First-principles data

crystal, symmetry, system, theory, remark, result
(110)-oriented HgBeSe₂ surface, I4̄2d, "Se-terminated, with HgBe beneath, from the bulk band edges", r2SCAN meta-GGA, -, ionization energy 5.77 eV
BaB₂Se₄, Cc, "N substitutional on Se (N_Se), site 4a at 0.31 0.05 0.79, in the growth that favours it most", r²SCAN+rVV10 with HSE06 band edges, further charges may be stable, ΔEf(q = +1) with the Fermi energy at the VBM 2.67 eV; ΔEf(q = 0) with the Fermi energy at the VBM 2.62 eV; ΔEf(q = -1) with the Fermi energy at the VBM 3.57 eV
T2-MgAl₂C₂, P3̄m1, C on the Al site (C_Al), r²SCAN with HSE06 band edges, -, ε(0/+1) − Ev 1.68 eV; Ec − ε(0/+1) 0.82 eV
monoclinic ZrO2, P21/c, Si on Zr's site next to a vacancy of Zr, HSE06 hybrid DFT, Si_Zr–v_Zr(-4) may not be converged, metastable ε(-4/-3) − Ev 1.62 eV; metastable Ec − ε(-4/-3) 3.59 eV
(101̄0)-oriented Ba₃Al₅ surface, P6₃/mmc, "terminated by a half layer of Ba, with 2 Al beneath", r2SCAN meta-GGA, -, surface energy σ 0.66 J/m²
La2Sn1.5Zr0.5O7, Fd-3m, random alloy, r2SCAN meta-GGA, -, ΔHf -3.06 eV atom⁻¹
(011)-oriented BaNd₂NiO₅ surface, Immm, "terminated by a half layer of Ba, with O beneath", r²SCAN+U, 4f levels left out, calculated band gap energy at the crystal face 2.33 eV
zinc-blende Si₀.₅Ge₀.₅, -, "Sn–O defect pair (Sn_Ge–Oᵢ), an ordered alloy", HSE06 hybrid DFT, Sn_Ge–O_i(0) can rearrange into a lower defect; Sn_Ge(0) can rearrange into a lower defect, pairing energy (energy cost of separating the pair) for Sn_Ge⁰ + Oᵢ⁰ ⇌ (Sn_Ge-Oᵢ)⁰ -0.10 eV
InRuF₆, C2/m, -, r²SCAN+rVV10, -, layer height h from lowest to highest nucleus 2.56 Å; center-to-center distance between adjacent layers in the bulk 4.03 Å; min. interlayer contact length 2.77 Å
Sr2Au3Ga4Si, P-4m2, "(112) surface, ending in AuGa over Sr2AuGa2Si", r2SCAN meta-GGA, -, perpendicular relaxation of the outermost gold atoms away from the slab's central plane -0.34 Å; perpendicular relaxation of the outermost gallium atoms away from the slab's central plane -0.11 Å
scheelite-type LuVO₄, -, "Sm substitutional on Lu (Sm_Lu), in the growth that favours it most", r²SCAN with HSE06 band edges, further charges may be stable, ΔEf(q = 0) with the Fermi energy at the VBM 0.34 eV
chalcopyrite MgSnAs₂, -, "As monovacancy (V_As), in the growth that favours it most", r²SCAN+rVV10 with HSE06 band edges, -, ΔEf(q = +3) with the Fermi energy at the VBM 1.99 eV; ΔEf(q = +2) with the Fermi energy at the VBM 1.78 eV; ΔEf(q = +1) with the Fermi energy at the VBM 1.41 eV; ΔEf(q = 0) with the Fermi energy at the VBM 1.91 eV; ΔEf(q = -1) with the Fermi energy at the VBM 2.68 eV; ΔEf(q = -2) with the Fermi energy at the VBM 4.65 eV
Cu₂CdSnSe₃S, Cm, "Cd monovacancy (V_Cd), in the growth that favours it most", r²SCAN with HSE06 band edges, further charges may be stable, ΔEf(q = 0) with the Fermi energy at the VBM 1.61 eV; ΔEf(q = -2) with the Fermi energy at the VBM 2.08 eV
m-HfO₂, -, La–vacancy defect pair (La_Hf–V_O), r2SCAN meta-GGA, at or just beyond a band edge in HSE06, ε(-3/-2) − Ev 4.89 eV
Ge₂SiO₆, C2/c, Al substitutional on Ge (Al_Ge), r²SCAN with HSE06 band edges, further charges may be stable, number of unpaired electrons in the 0 charge state 1; number of unpaired electrons in the -1 charge state 0.00
BaAuScTe3, P21/m, "(10-1) surface, ending in Ba over Te, from the bulk band edges", HSE06 hybrid DFT, -, ionization energy 2.83 eV